1. Al(CH₃)* on Ru(101̄1), 0.93 nm² cell: rev-vdW-DF2 (remark: not checked against measurements; at best metastable in rev-vdW-DF2; a forced packing, past saturation) mean reaction energy per adsorbate for forming the adlayer from Al(s), CH₄(g) and H₂(g), at 11.9 nm⁻² -0.63 eV, mean reaction energy per adsorbate for forming the adlayer from Al(s), CH₄(g) and H₂(g), at 13.0 nm⁻² -0.36 eV
2. CH₃O-covered Si-terminated ZrSi₂(021) (c < a < b setting), 0.92 nm² cell: r2SCAN+rVV10//rev-vdW-DF2 (remark: not checked against measurements) integral formation energy per adsorbate at 1.1 nm⁻² coverage, vs. CH₄(g), H₂O(g) and H₂(g) -0.50 eV, integral formation energy per adsorbate at 3.3 nm⁻² coverage, vs. CH₄(g), H₂O(g) and H₂(g) -0.36 eV
3. C adatom layer on the (111) face of molybdenum, 1.2 nm² cell: r2SCAN+rVV10//rev-vdW-DF2 average formation energy per adsorbate with respect to CH₄ and H₂ gases, 0.8 adsorbates/nm² 1.28 eV
4. N(CH₃)₂(ads) on tetragonal WSi₂(112), Si termination, 1.24 nm² cell: RPBE//rev-vdW-DF2 (remark: not checked against measurements) integral formation energy per adsorbate at 0.8 nm⁻² coverage, vs. CH₄(g), NH₃(g) and H₂(g) 1.46 eV, integral formation energy per adsorbate at 1.6 nm⁻² coverage, vs. CH₄(g), NH₃(g) and H₂(g) 1.48 eV, integral formation energy per adsorbate at 2.4 nm⁻² coverage, vs. CH₄(g), NH₃(g) and H₂(g) 1.58 eV, integral formation energy per adsorbate at 3.2 nm⁻² coverage, vs. CH₄(g), NH₃(g) and H₂(g) 1.66 eV, integral formation energy per adsorbate at 4.0 nm⁻² coverage, vs. CH₄(g), NH₃(g) and H₂(g) 1.80 eV, integral formation energy per adsorbate at 4.8 nm⁻² coverage, vs. CH₄(g), NH₃(g) and H₂(g) 1.99 eV
5. an adlayer of atomic Ti on Si-terminated C54-TiSi2(111), 1.36 nm² cell: rev-vdW-DF2 (remark: not checked against measurements; the surface itself rearranges; at best metastable in rev-vdW-DF2; the program warned about an electronic state; may be far too high, as forms that rebuild the surface were set aside) average formation energy per adsorbate at a coverage of 7.3 nm⁻², relative to bulk Ti -0.15 eV, average formation energy per adsorbate at a coverage of 22.0 nm⁻², relative to bulk Ti 0.19 eV
6. atomic C overlayer on the Ni-Si co-terminated (111) face of NiSi, 1.16 nm² cell: r2SCAN+rVV10//rev-vdW-DF2 (remark: not checked against measurements; the surface itself rearranges; at best metastable in rev-vdW-DF2) average formation energy per adsorbate with respect to CH₄ and H₂ gases, 13.0 adsorbates/nm² 2.47 eV
7. layer of H adatoms on the Al-terminated (110) surface of Al₃Ta, 1.4 nm² cell: RPBE//rev-vdW-DF2 (remark: not checked against measurements; at best metastable in rev-vdW-DF2; lies above a mixture of thinner and denser layers in rev-vdW-DF2) average formation energy per adsorbate with respect to H₂ gas, 21.5 adsorbates/nm² 0.11 eV
8. layer of atomic carbon adsorbed on silicon-terminated TiSi(210) (cell axes ordered b < c < a), 0.97 nm² cell: optB88-vdW//rev-vdW-DF2 (remark: not checked against measurements; the surface itself rearranges; at best metastable in rev-vdW-DF2) average formation energy per adsorbate with respect to CH₄ and H₂ gases, 10.3 adsorbates/nm² 2.13 eV
9. NH₂-covered Al/Co-terminated CoAl(110), 0.91 nm² cell: rev-vdW-DF2 (remark: not checked against measurements; the surface itself rearranges; at best metastable in rev-vdW-DF2) average formation energy per adsorbate with respect to NH₃ and H₂ gases, 14.3 adsorbates/nm² 0.01 eV, average formation energy per adsorbate with respect to NH₃ and H₂ gases, 15.4 adsorbates/nm² 0.21 eV
10. C adatoms on the Si-terminated (011) surface of PtSi (axes b < a < c), 1.58 nm² cell: r2SCAN+rVV10//rev-vdW-DF2 (remark: not checked against measurements; the surface itself rearranges) average formation energy per adsorbate with respect to CH₄ and H₂ gases, 10.1 adsorbates/nm² 3.51 eV
11. NH adlayer on Si-terminated CoSi₂(111), 1.12 nm² cell: RPBE//rev-vdW-DF2 (remark: not checked against measurements) average formation energy per adsorbate with respect to NH₃ and H₂ gases, 0.9 adsorbates/nm² 0.65 eV
12. CH₃O-covered Al/Ni-terminated NiAl(110), 0.94 nm² cell: r2SCAN+rVV10//rev-vdW-DF2 (remark: not checked against measurements) integral formation energy per adsorbate at 1.1 nm⁻² coverage, vs. CH₄(g), H₂O(g) and H₂(g) 0.23 eV, integral formation energy per adsorbate at 3.2 nm⁻² coverage, vs. CH₄(g), H₂O(g) and H₂(g) 0.22 eV, integral formation energy per adsorbate at 4.3 nm⁻² coverage, vs. CH₄(g), H₂O(g) and H₂(g) 0.20 eV, integral formation energy per adsorbate at 5.3 nm⁻² coverage, vs. CH₄(g), H₂O(g) and H₂(g) 0.25 eV, integral formation energy per adsorbate at 6.4 nm⁻² coverage, vs. CH₄(g), H₂O(g) and H₂(g) 0.28 eV, integral formation energy per adsorbate at 7.5 nm⁻² coverage, vs. CH₄(g), H₂O(g) and H₂(g) 0.29 eV
13. an adlayer of atomic H on Ni-terminated δ-Ni2Si(100) (axes b < a < c), 1.05 nm² cell: rev-vdW-DF2 (remark: not checked against measurements) average formation energy per adsorbate with respect to H₂ gas, 1.0 adsorbates/nm² -0.27 eV, average formation energy per adsorbate with respect to H₂ gas, 3.8 adsorbates/nm² -0.31 eV, average formation energy per adsorbate with respect to H₂ gas, 7.6 adsorbates/nm² -0.24 eV, average formation energy per adsorbate with respect to H₂ gas, 11.5 adsorbates/nm² -0.21 eV, average formation energy per adsorbate with respect to H₂ gas, 13.4 adsorbates/nm² -0.17 eV
14. atomic Ti overlayer on the N-Ti co-terminated (100) face of TiN, 1.07 nm² cell: optB88-vdW//rev-vdW-DF2 (remark: not checked against measurements; lies above a mixture of thinner and denser layers in rev-vdW-DF2; the program warned about an electronic state) average formation energy per adsorbate at a coverage of 7.5 nm⁻², relative to bulk Ti 0.51 eV, average formation energy per adsorbate at a coverage of 13.0 nm⁻², relative to bulk Ti 0.17 eV
15. adlayer of IrCp on Ir(211), 1.09 nm² cell: rev-vdW-DF2 (remark: not checked against measurements; a forced packing, past saturation) mean reaction energy per adsorbate for forming the adlayer from Ir(s), CH₄(g) and H₂(g), at 5.5 nm⁻² 6.16 eV
16. an adlayer of atomic C on Mo/Si-terminated tetragonal MoSi2(110), 1.25 nm² cell: optB88-vdW//rev-vdW-DF2 (remark: not checked against measurements) average formation energy per adsorbate with respect to CH₄ and H₂ gases, 0.8 adsorbates/nm² 1.38 eV, average formation energy per adsorbate with respect to CH₄ and H₂ gases, 2.4 adsorbates/nm² 1.46 eV, average formation energy per adsorbate with respect to CH₄ and H₂ gases, 4.0 adsorbates/nm² 1.77 eV
17. O adatom layer on the (110) face of tungsten, 1.14 nm² cell: rev-vdW-DF2 (remark: the surface itself rearranges; lies above a mixture of thinner and denser layers in rev-vdW-DF2) average formation energy per adsorbate with respect to O₂ gas, 17.6 adsorbates/nm² -3.47 eV
18. NH* on Cu(111), 0.9 nm² cell: r2SCAN+rVV10//rev-vdW-DF2 average formation energy per adsorbate with respect to NH₃ and H₂ gases, 1.1 adsorbates/nm² 0.55 eV, average formation energy per adsorbate with respect to NH₃ and H₂ gases, 4.4 adsorbates/nm² 0.54 eV
19. layer of C adatoms on the Si-terminated (111) surface of NiSi₂, 1.15 nm² cell: r2SCAN+rVV10//rev-vdW-DF2 (remark: not checked against measurements; the surface itself rearranges) average formation energy per adsorbate with respect to CH₄ and H₂ gases, 8.7 adsorbates/nm² 2.66 eV, average formation energy per adsorbate with respect to CH₄ and H₂ gases, 9.5 adsorbates/nm² 2.66 eV, average formation energy per adsorbate with respect to CH₄ and H₂ gases, 10.4 adsorbates/nm² 2.70 eV
20. CN* on Rh(211), 1.07 nm² cell: RPBE//rev-vdW-DF2 (remark: the surface itself rearranges; may be far too high, as forms that rebuild the surface were set aside) integral formation energy per adsorbate at 12.2 nm⁻² coverage, vs. CH₄(g), NH₃(g) and H₂(g) 3.32 eV
21. layer of NH₂ adsorbed on the scandium/silicon-terminated (010) facet of ScSi (indexed with c < a < b), 1.16 nm² cell: r2SCAN+rVV10//rev-vdW-DF2 (remark: not checked against measurements; the surface itself rearranges) average formation energy per adsorbate with respect to NH₃ and H₂ gases, 8.6 adsorbates/nm² -1.04 eV, average formation energy per adsorbate with respect to NH₃ and H₂ gases, 10.3 adsorbates/nm² -0.93 eV
22. an adlayer of CHC on Al/Sc-terminated Al3Sc(111), 1.16 nm² cell: r2SCAN+rVV10//rev-vdW-DF2 (remark: not checked against measurements; the surface itself rearranges; may be far too high, as forms that rebuild the surface were set aside) average formation energy per adsorbate with respect to CH₄ and H₂ gases, 10.3 adsorbates/nm² 4.00 eV
23. BH* on Pt(111), 1.29 nm² cell: r2SCAN+rVV10//rev-vdW-DF2 average formation energy per adsorbate with respect to BH₃ and H₂ gases, 14.8 adsorbates/nm² -1.84 eV
24. layer of Br adatoms on the Si-terminated (110) surface of Mo₃Si, 1.35 nm² cell: rev-vdW-DF2 (remark: not checked against measurements; the surface itself rearranges) average formation energy per adsorbate with respect to Br₂ gas, 10.3 adsorbates/nm² -1.23 eV
25. adlayer of MeCp on Hf/N-terminated HfN(100), 1.54 nm² cell: optB88-vdW//rev-vdW-DF2 (remark: not checked against measurements; the program warned about an electronic state) average formation energy per adsorbate with respect to CH₄ and H₂ gases, 3.9 adsorbates/nm² 4.98 eV, average formation energy per adsorbate with respect to CH₄ and H₂ gases, 4.5 adsorbates/nm² 5.29 eV
26. Al(CH₃)* on Ni(111), 0.85 nm² cell: RPBE//rev-vdW-DF2 (remark: not checked against measurements; the surface itself rearranges; at best metastable in rev-vdW-DF2) mean reaction energy per adsorbate for forming the adlayer from Al(s), CH₄(g) and H₂(g), at 13.0 nm⁻² 0.86 eV
27. adlayer of Me-amd on Ru/Si-terminated CsCl-type RuSi(110), 1.7 nm² cell, Me-amd: N,N'-dimethylacetamidinate: optB88-vdW//rev-vdW-DF2 (remark: not checked against measurements) integral formation energy per adsorbate at 0.6 nm⁻² coverage, vs. CH₄(g), NH₃(g) and H₂(g) 2.87 eV, integral formation energy per adsorbate at 1.2 nm⁻² coverage, vs. CH₄(g), NH₃(g) and H₂(g) 2.98 eV, integral formation energy per adsorbate at 1.8 nm⁻² coverage, vs. CH₄(g), NH₃(g) and H₂(g) 2.99 eV, integral formation energy per adsorbate at 2.4 nm⁻² coverage, vs. CH₄(g), NH₃(g) and H₂(g) 3.02 eV, integral formation energy per adsorbate at 2.9 nm⁻² coverage, vs. CH₄(g), NH₃(g) and H₂(g) 3.05 eV, integral formation energy per adsorbate at 3.5 nm⁻² coverage, vs. CH₄(g), NH₃(g) and H₂(g) 3.11 eV
28. Cp/Co(0001), 0.85 nm² cell: optB88-vdW//rev-vdW-DF2 (remark: not checked against measurements; a forced packing, past saturation) average formation energy per adsorbate with respect to CH₄ and H₂ gases, 4.7 adsorbates/nm² 5.52 eV